compound & symmetry & system & functional & remark & result \\
\hline
MgMnSn4 & Fmmm & Cu substituting for Mn, 1 in 4 & PBEsol & - & a 9.471 Å; length of lattice vector b 9.503 Å; c-axis lattice parameter 11.42 Å; average bond length at the dopant site (10 nearest neighbors) 2.870 Å; per-atom volume change ΔV/V$_0$ 0.201 % \\
monoclinic Ir$_2$Mg$_2$Si & No. 12 & Ag-on-Ir substitution, 1-in-12 replacement & LDA & - & electronic DOS in a window of about ±0.4 eV centered on the Fermi energy 0.390 states/eV per atom \\
rock-salt chromium(III) nitride & - & Pt-on-Cr substitution, 1-in-16 replacement & r2SCAN & not the ground state & electronic DOS in a window of about ±0.4 eV centered on the Fermi energy 0.205 states/eV per atom; spin polarisation in the vicinity of the Fermi level 49.26 %; total spin magnetic moment of the cell 45.53 Bohr magnetons; max. atomic spin moment m$_s$ 2.713 Bohr magnetons \\
α-quartz germanium(IV) oxide & No. 152 & Pd-on-Ge substitution, 1-in-9 replacement & TASK & - & total spin magnetic moment of the cell 1.998 Bohr magnetons; max. atomic spin moment m$_s$ 0.891 Bohr magnetons \\
orthorhombic Co$_2$MgAsP & No. 42 & - & r2SCAN & - & electronic DOS in a window of about ±0.4 eV centered on the Fermi energy 0.596 states/eV per atom; arithmetic mean of the Voigt and Reuss shear moduli 52.75 GPa; VRH-averaged elastic modulus E 140.8 GPa; formation energy referenced to the I4/mmm phases of MgCo$_2$P$_2$ and MgCo$_2$As$_2$ 26.00 meV/atom; isotropic Poisson ratio (VRH) 0.334; longitudinal sound velocity v$_l$ (polycrystalline) 5.916 km s⁻¹ \\
orthorhombic HfGeSi$_2$O$_8$ & No. 71 & neutral O-site vacancy (next to 1 Ge, 1 Hf and 1 Si), 36-atom supercell, referenced to the pure elements & AM05 & doubtful: it includes the strain energy of another functional's geometry & defect formation enthalpy ΔH$_f$ 4.07 eV \\
tetragonal Hg$_2$PoTe & No. 123 & Ag-on-Po substitution, 1-in-8 replacement & N12 & - & electronic DOS in a window of about ±0.4 eV centered on the Fermi energy 0.541 states/eV per atom \\
cubic SnPd$_2$Mn(110) slab & No. 225 & film 4.5 angstroms in thickness & r2SCAN+rVV10 & - & WF 4.34 eV \\
MgHf3Pd4 & P4/mmm & - & r2SCAN & - & electronic DOS in a window of about ±0.4 eV centered on the Fermi energy 0.744 states/eV per atom \\
rhombohedral Zn$_2$CdMgTe$_4$ & No. 160 & As-on-Te substitution (next to 1 Cd and 3 Zn), 1-in-16 replacement & vdW-DF-cx & - & calculated max. energy gap near E$_F$ 0.899 eV; calculated highest occupied to lowest unoccupied eigenvalue gap 0.000 eV \\
rock-salt yttrium monosulphide(001) slab & No. 225 & film 13.6 angstroms in thickness & LDA & - & WF 2.73 eV \\
Ba2Rh5Ge4 & Fmmm & neutral Rh vacancy (site 1 of 3), 33-atom cell, from the pure elements & revTPSS & doubtful: it includes the strain energy of another functional's geometry & defect formation enthalpy ΔH$_f$ 1.80 eV \\
monoclinic Ag$_2$Cr$_2$SbS$_6$(010) slab & No. 12 & film 10.7 angstroms in thickness & r2SCAN & - & net magnetic moment μ 0.45 μB/atom \\
monoclinic SnCu$_2$Ca$_2$(010) slab & No. 15 & film 5.6 angstroms in thickness & HSE06 & - & WF 2.67 eV \\
rhombohedral LaSAt & No. 166 & neutral At-site vacancy, calculated in a cell of 24 atoms & HSE06+D3(BJ) & - & calculated max. energy gap near E$_F$ 2.614 eV; calculated highest occupied to lowest unoccupied eigenvalue gap 0.514 eV; total spin magnetic moment of the cell 1 Bohr magnetons; max. atomic spin moment m$_s$ 0.072 Bohr magnetons \\
monoclinic TiHf$_2$N$_2$ & No. 12 & - & r2SCAN+SOC & - & calculated bandgap energy 0.00 eV \\